Computed values

1. NO/Mo(110): r²SCAN+rVV10//rev-vdW-DF2 (remark: the same calculation in rev-vdW-DF2 missed its lab check) adsorption energy (negative if bound) -3.96 eV, formation energy (against NH3(g), H2O(g) and H2(g)) 0.50 eV
2. butane adsorbed on hydroxylated α-Al2O3(0001), with 15.3 bridging OH per nm², molecular adsorption, coverage 0.73 nm⁻²: rev-vdW-DF2//r²SCAN+rVV10 (remark: not checked against measurements) adsorption energy (negative if bound) -0.36 eV
3. EtNH2 adsorbed on a free monolayer of MoS2, molecular adsorption, coverage 0.72 nm⁻²: RPBE-D3//r²SCAN+rVV10 (remark: not checked against measurements) adsorption energy (negative if bound) -0.33 eV
4. CH3CH2OH/Ni(111): r²SCAN+rVV10//rev-vdW-DF2 (remark: the same calculation in rev-vdW-DF2 missed its lab check) adsorption energy (negative if bound) -0.83 eV, formation energy (against CH4(g), H2O(g) and H2(g)) 1.01 eV
5. AlCl3 on 4H-polytype SiC(000-1) whose top C atoms each carry one H, molecular adsorption, coverage 1.02 nm⁻²: RPA@PBEsol//r²SCAN+rVV10 (remark: not checked against measurements; counts from the monomer, though the vapour can be largely dimers) adsorption energy (negative if bound) -0.30 eV
6. otherwise bare GaAs(110) slab with adsorbed methanol, molecular adsorption, coverage 0.74 nm⁻²: rev-vdW-DF2//r²SCAN+rVV10 (remark: the same calculation in r2SCAN+rVV10 missed its lab check) adsorption energy (negative if bound) -0.85 eV
7. HfCl4 on the GaN(0001) surface with 3/4 ML NH2 and 1/4 ML NH3 on the top Ga atoms, molecular adsorption, coverage 0.95 nm⁻²: RPA+rSE@PBEsol//r²SCAN+rVV10 (remark: not checked against measurements; the slab has an unscreened polarization field) adsorption energy (negative if bound) -1.69 eV
8. HCl on Si-terminated CoSi2(111) with 8.1 Cl atoms per nm² preadsorbed, cell cross-section 1.12 nm^2: r²SCAN+rVV10//rev-vdW-DF2 (remark: the same calculation in rev-vdW-DF2 missed its lab check on clean surfaces; the surface itself rearranges) adsorption energy (negative if bound) -0.16 eV, change in adsorption energy from the clean surface (positive if weaker) 0.06 eV
9. HfCl4 adsorbed on bare Pd(111), coverage 0.95 per nm², intact: RPA@PBEsol//r²SCAN+rVV10 (remark: not checked against measurements) adsorption energy (negative if bound) -1.77 eV
10. N2O on mixed F/NH-terminated β-Si3N4(0001), 6.0 F and 6.0 NH per nm², molecular adsorption, coverage 0.67 nm⁻²: HSE06-D3//r²SCAN+rVV10 (remark: not checked against measurements) adsorption energy (negative if bound) -0.23 eV
11. adsorption structure of Si2Cl6 on unterminated cubic TaN(100), distorted, molecular adsorption, coverage 0.65 nm⁻²: r²SCAN+rVV10 (remark: this method missed its lab check; partly dissociated, with a bond stretched by over 18%; the thin slab distorts; the surface is metastable, as it has a lower form) adsorption energy (negative if bound) -5.07 eV
12. PCl3 on hydroxylated monoclinic ZrO2(-111) with 4.5 bridging OH per nm², molecular adsorption, coverage 0.75 nm⁻²: r²SCAN+rVV10 (remark: not checked against measurements; at best metastable, as a reacted form is lower in r2SCAN+rVV10) adsorption energy (negative if bound) -0.81 eV
13. H2S on alpha-cristobalite SiO2(101) bearing 4.9 surface Cl per nm², molecular adsorption, coverage 0.61 nm⁻²: RPA+rSE@PBEsol//r²SCAN+rVV10 (remark: not checked against measurements) adsorption energy (negative if bound) -0.21 eV
14. HNMe2 adsorbed on bare NiSi(010), in the setting Pnma, whose b is the shortest axis, coverage 0.89 per nm², intact: vdW-DF2 (remark: not checked against measurements; the thin slab distorts; the surface is metastable, as it has a lower form) adsorption energy (negative if bound) -1.03 eV
15. C2H4 on clean monoclinic HfO2(-111), molecular adsorption, coverage 0.76 nm⁻²: RPBE-D3//r²SCAN+rVV10 adsorption energy (negative if bound) -0.53 eV
16. HF* on Si-terminated NiSi2(111): RPBE//rev-vdW-DF2 (remark: the same calculation in rev-vdW-DF2 missed its lab check) adsorption energy (negative if bound) -0.06 eV
17. SiH3(NEt2) adsorbed on Si0.5Ge0.5(100)-(2×1), with one H on each dimer atom, molecular adsorption, coverage 0.82 nm⁻²: r²SCAN+rVV10 (remark: not checked against measurements; one random arrangement of the alloy) adsorption energy (negative if bound) -0.46 eV
18. Zn(C2H5)(acac) adsorbed on the Co(0001) surface, acac: acetylacetonate: r²SCAN+rVV10//rev-vdW-DF2 (remark: the same calculation in rev-vdW-DF2 missed its lab check; a bond is so stretched that an adsorbate may be little more than its pieces; some starts fell apart, so it may be short-lived) adsorption energy (negative if bound) -1.89 eV, formation energy (against Zn(s), CH4(g), H2O(g) and H2(g)) 5.98 eV
19. BHCl2/Cu(111): rev-vdW-DF2 (remark: this method missed its lab check) adsorption energy (negative if bound) -0.67 eV, formation energy (against HCl(g), BH3(g) and H2(g)) -2.46 eV
20. AlCl3 on the Si(100)-(2×1):F surface, one F on every dimer atom, molecular adsorption, coverage 0.85 nm⁻²: ωB97M-V//r²SCAN+rVV10 (remark: not checked against measurements; counts from the monomer, though the vapour can be largely dimers; at best metastable, as a reacted form is lower in r2SCAN+rVV10) adsorption energy (negative if bound) -1.16 eV
21. (benzene)(1,3-cyclohexadiene)ruthenium adsorbed on bare RuAl(110), coverage 1.00 per nm², intact: r²SCAN+rVV10 (remark: this method missed its lab check; partly dissociated, with a bond stretched by over 18%; at best metastable, as a reacted form is lower in r2SCAN+rVV10) adsorption energy (negative if bound) -2.84 eV
22. acetone adsorbed on bare TiN(100), molecular adsorption, coverage 0.86 nm⁻²: r²SCAN+rVV10 (remark: this method missed its lab check) adsorption energy (negative if bound) -1.33 eV
23. HCl adsorbed on InP(100)-(2×2), ending in P dimers with one H each, coverage 0.72 per nm², intact: r²SCAN+rVV10 (remark: not checked against measurements) adsorption energy (negative if bound) -0.41 eV
24. Mo(N(CH3)2)4 adsorbed on Si-terminated hexagonal MoSi2(10-11): r²SCAN+rVV10//rev-vdW-DF2 (remark: the same calculation in rev-vdW-DF2 missed its lab check) adsorption energy (negative if bound) -2.89 eV, formation energy (against Mo(s), CH4(g), NH3(g) and H2(g)) 7.35 eV
25. BH2OC(CH3)(CHC(CH3)(O)) on Ir(111): r²SCAN+rVV10//rev-vdW-DF2 (remark: the same calculation in rev-vdW-DF2 missed its lab check; some starts fell apart, so it may be short-lived) adsorption energy (negative if bound) -2.70 eV, formation energy (against BH3(g), H2O(g), CH4(g) and H2(g)) 1.56 eV
26. NH3 on AlN(10-10) where each outermost Al holds one OH and each outermost N holds one H, molecular adsorption, coverage 1.08 nm⁻²: ωB97M-V//r²SCAN+rVV10 (remark: not checked against measurements; the surface is metastable, as it has a lower form) adsorption energy (negative if bound) -0.45 eV
27. HN(CH3)2* on Si-terminated NbSi2(10-12): RPBE//rev-vdW-DF2 (remark: the same calculation in rev-vdW-DF2 missed its lab check) adsorption energy (negative if bound) -0.48 eV, formation energy (against CH4(g), NH3(g) and H2(g)) 1.72 eV
28. MoO2Cl2 adsorbed on chlorinated rutile TiO2(110) with 2.6 terminal and 2.6 bridging Cl per nm², molecular adsorption, coverage 0.87 nm⁻²: r²SCAN+rVV10 (remark: not checked against measurements; depends on the slab's thickness) adsorption energy (negative if bound) -1.37 eV
29. CH3Cl* on mixed Ru/Si-terminated RuSi(110) (CsCl structure): optB88-vdW//rev-vdW-DF2 (remark: the same calculation in rev-vdW-DF2 missed its lab check) adsorption energy (negative if bound) -0.49 eV, formation energy (against CH4(g), HCl(g) and H2(g)) 0.33 eV
30. Hf(NMe2)4 adsorbed on Ru(0001), with a quarter layer of O in hcp hollows (2×2), molecular adsorption, coverage 0.99 nm⁻²: RPA@PBEsol//r²SCAN+rVV10 (remark: not checked against measurements) adsorption energy (negative if bound) -2.83 eV
31. adsorption system of HF on hydroxylated Y2O3(111) (bixbyite), 3.1 bridging OH nm^-2, molecular adsorption, coverage 0.52 nm⁻²: HSE06-D3//r²SCAN+rVV10 (remark: not checked against measurements; at best metastable, as a reacted form is lower in r2SCAN+rVV10; a bond of the surface opens) adsorption energy (negative if bound) -0.57 eV
32. HNEtMe adsorbed on bare NiAl(110), coverage 1.08 per nm², intact: rev-vdW-DF2 (remark: the same calculation in r2SCAN+rVV10 missed its lab check) adsorption energy (negative if bound) -1.11 eV